PET-MAD-S 1.6 (machine-learned potential) predicts that HfLi₂F₆ (101̄0) (space group P3̄1m) (thickness t = 17.2 Å) has a surface energy of 0.38 J m⁻². DFT-r2SCAN gives face-centered cubic Ag (001) (thickness t = 6.1 Å) a surface energy of 1.03 J m⁻². In experiments on Ag (Fm-3m), the mean surface energy is 1.14 J/m² (crystal-vapor).